First-principles data

When LiHgPO4 [P-421m] is calculated with r2SCAN+rVV10 (remark: without LO-TO splitting), the highest Γ-point phonon frequency is 1068 1/cm.
We ran r2SCAN meta-GGA on HNdO [P4/nmm] (remark: without LO-TO splitting) and found that its highest Γ-point phonon frequency is 1089 1/cm.